Calculated properties

Pb2MgPuO6 (P21/c) by r2SCAN+U -> EFG tensor eigenvalue V<sub>zz</sub> for Pb -13.5 ×10²¹ V/m², asymmetry parameter of the electric field gradient at Pb 0.79, EFG tensor eigenvalue V<sub>zz</sub> for Mg 1.13 ×10²¹ V/m², asymmetry parameter of the electric field gradient at Mg 0.55, absolute value of eQV_zz/h at the magnesium nucleus 5.42 MHz, highest nuclear quadrupole resonance frequency of magnesium 1.54 MHz
tetragonal ScCr<sub>2</sub>Ga<sub>4</sub> (I4/mmm, No. 139) by r2SCAN -> EFG tensor eigenvalue V<sub>zz</sub> for Sc 3.11 ×10²¹ V/m², asymmetry parameter of the electric field gradient at Sc 0.00, absolute value of eQV_zz/h at the scandium nucleus 16.5 MHz, highest nuclear quadrupole resonance frequency of scandium 3.55 MHz, EFG tensor eigenvalue V<sub>zz</sub> for Cr -1.80 ×10²¹ V/m², asymmetry parameter of the electric field gradient at Cr 0.00
orthorhombic BaTa<sub>6</sub>O<sub>16</sub> (Amm2, No. 38) by r2SCAN -> EFG tensor eigenvalue V<sub>zz</sub> for Ba 13.9 ×10²¹ V/m², asymmetry parameter of the electric field gradient at Ba 0.90, absolute value of eQV_zz/h at the barium nucleus 79.1 MHz, highest nuclear quadrupole resonance frequency of barium 44.6 MHz
orthorhombic Co<sub>2</sub>Al (Cmmm, No. 65) by r2SCAN -> EFG tensor eigenvalue V<sub>zz</sub> for Al -0.30 ×10²¹ V/m², asymmetry parameter of the electric field gradient at Al 0.21, absolute value of eQV_zz/h at the aluminum nucleus 1.08 MHz, highest nuclear quadrupole resonance frequency of aluminum 0.322 MHz
trigonal La<sub>2</sub>Au<sub>6</sub>Zn (P-3m1, No. 164) by r2SCAN -> EFG tensor eigenvalue V<sub>zz</sub> for La -3.24 ×10²¹ V/m², asymmetry parameter of the electric field gradient at La 0.00, absolute value of eQV_zz/h at the lanthanum nucleus 16.1 MHz, highest nuclear quadrupole resonance frequency of lanthanum 3.46 MHz, EFG tensor eigenvalue V<sub>zz</sub> for Zn -0.06 ×10²¹ V/m², asymmetry parameter of the electric field gradient at Zn 0.00
orthorhombic Fe<sub>2</sub>Rh<sub>5</sub>Al (Pbam, No. 55) by r2SCAN -> EFG tensor eigenvalue V<sub>zz</sub> for Fe -1.87 ×10²¹ V/m², asymmetry parameter of the electric field gradient at Fe 0.44, EFG tensor eigenvalue V<sub>zz</sub> for Al 1.08 ×10²¹ V/m², asymmetry parameter of the electric field gradient at Al 0.18, absolute value of eQV_zz/h at the aluminum nucleus 3.84 MHz, highest nuclear quadrupole resonance frequency of aluminum 1.14 MHz
monoclinic AlPoBr (P2<sub>1</sub>/c, No. 14) by r2SCAN+rVV10 -> EFG tensor eigenvalue V<sub>zz</sub> for Br 27.6 ×10²¹ V/m², asymmetry parameter of the electric field gradient at Br 0.02, absolute value of eQV_zz/h at the bromine nucleus 206 MHz, highest nuclear quadrupole resonance frequency of bromine 103 MHz
tetragonal AcZn<sub>2</sub>PN<sub>4</sub> (I-42m, No. 121) by r2SCAN -> EFG tensor eigenvalue V<sub>zz</sub> for P -0.29 ×10²¹ V/m², asymmetry parameter of the electric field gradient at P 0.00, EFG tensor eigenvalue V<sub>zz</sub> for N -4.81 ×10²¹ V/m², asymmetry parameter of the electric field gradient at N 0.16, absolute value of eQV_zz/h at the nitrogen nucleus 2.38 MHz, highest nuclear quadrupole resonance frequency of nitrogen 1.88 MHz
monoclinic BaCaNi (C2/m, No. 12) by r2SCAN+rVV10 -> EFG tensor eigenvalue V<sub>zz</sub> for Ba -8.64 ×10²¹ V/m², asymmetry parameter of the electric field gradient at Ba 0.66, absolute value of eQV_zz/h at the barium nucleus 49.3 MHz, highest nuclear quadrupole resonance frequency of barium 26.4 MHz, EFG tensor eigenvalue V<sub>zz</sub> for Ca -2.54 ×10²¹ V/m², asymmetry parameter of the electric field gradient at Ca 0.74
tetragonal Rb<sub>2</sub>NaVOF<sub>5</sub> (I4mm, No. 107) by r2SCAN+U -> EFG tensor eigenvalue V<sub>zz</sub> for O -2.22 ×10²¹ V/m², asymmetry parameter of the electric field gradient at O 0.00, absolute value of eQV_zz/h at the oxygen nucleus 1.38 MHz, highest nuclear quadrupole resonance frequency of oxygen 0.413 MHz
C13H13ClN2O3 (P21) by r2SCAN+rVV10 -> EFG tensor eigenvalue V<sub>zz</sub> for Cl 34.7 ×10²¹ V/m², asymmetry parameter of the electric field gradient at Cl 0.04, absolute value of eQV_zz/h at the chlorine nucleus 68.5 MHz, highest nuclear quadrupole resonance frequency of chlorine 34.3 MHz
Fr2EuH4 (I4/mmm) by r2SCAN+rVV10 -> EFG tensor eigenvalue V<sub>zz</sub> for Fr -3.46 ×10²¹ V/m², asymmetry parameter of the electric field gradient at Fr 0.00, EFG tensor eigenvalue V<sub>zz</sub> for Eu -1.49 ×10²¹ V/m², asymmetry parameter of the electric field gradient at Eu 0.00, absolute value of eQV_zz/h at the europium nucleus 32.5 MHz, highest nuclear quadrupole resonance frequency of europium 9.74 MHz